Calculated properties

r2SCAN ΔSCF on r2SCAN+rVV10 geometries gives a Si atom (in a molecule with no bond to the surface; bonded to N and 3 C) of intact adsorbed SiMe3(NMe2) on NH2/NH-terminated a-Si3N4 (4.3 NH2 nm⁻², 4.3 NH nm⁻²) (0.86 nm⁻² coverage) (remark: its lab check passed, but had no case like this; one small patch, and a learned potential made the glass; the surface is metastable, as it has a lower form) a core-level Si 2p3/2 binding energy (from the vacuum level of the adsorbate-free surface, calibrated to one measured line) of 105.26 eV, a core-level Si 2p3/2 binding-energy shift (relative to the substrate's own line) of 0.02 eV, an initial-state part of the Si 2p3/2 shift (relative to the substrate's own line) of -0.50 eV and a final-state (screening) part of the Si 2p3/2 shift (relative to the substrate's own line) of 0.52 eV. HSE06 ΔSCF on r2SCAN+rVV10 geometries predicts that a Si atom (in C3H9ClSbSeSi; bonded to 3 C and Se) of the adsorbed product of the step O-SbCl2* + Se(SiMe3)2 → O-SbCl(Se(SiMe3))* + SiMe3Cl (earlier: SbCl3 binds at O-H and loses Cl as HCl) on OH-terminated α-cristobalite SiO2(101) bearing 4.9 single Si–OH groups per square nanometer (0.61 nm⁻² coverage) (remark: its lab check passed, but had no case like this; the product may have lower forms; less sure, as electrons probably drifted into a level that the hole pulls down) has a core-level Si 2p3/2 binding energy (from the vacuum level of the adsorbate-free surface, calibrated to one measured line) of 105.95 eV and a core-level Si 2p3/2 binding-energy shift (relative to the substrate's own line) of -2.74 eV. HSE06 ΔSCF on r2SCAN+rVV10 geometries predicts that a Si atom (bonded to 3 C and N) of intact adsorbed SiMe3(NMe2) on clean 4H-SiC(11-20) surface (0.93 nm⁻² coverage) (remark: its lab check passed, but had no case like this; at best metastable, as a reacted form is lower) has a core-level Si 2p3/2 binding energy (from the vacuum level of the adsorbate-free surface, calibrated to one measured line) of 106.81 eV and a core-level Si 2p3/2 binding-energy shift (relative to the substrate's own line) of 1.24 eV. PBEsol ΔSCF on r2SCAN+rVV10 geometries predicts that a surface Si atom (bonded to 4 Ni, and to N of the adsorbate; level with the adsorbate-free surface's top heavy atom) beside intact adsorbed pyrrole on clean NiSi(010) (Pnma setting, b the shortest axis) (0.89 nm⁻² coverage) (remark: its lab check passed, but had no case like this; the thin slab distorts; the surface is metastable, as it has a lower form) has a core-level Si 2p3/2 binding energy (from the Fermi level, calibrated to one measured line) of 100.00 eV and a core-level Si 2p3/2 binding-energy shift (relative to the substrate's own line) of 0.24 eV. RPBE ΔSCF on r2SCAN+rVV10 geometries gives a Si atom (in SiH; bonded to H, and to 4 Cu of the surface) of the adsorbed product of the step SiH2* → SiH* + H* (earlier: SiH4 dissociates at its bond to H, then the fragment gives H to the face) on clean Cu(111) (1.14 nm⁻² coverage) (remark: its lab check passed, but had no case like this; the product may have lower forms) a core-level Si 2p3/2 binding energy (from the Fermi level, calibrated to one measured line) of 98.97 eV.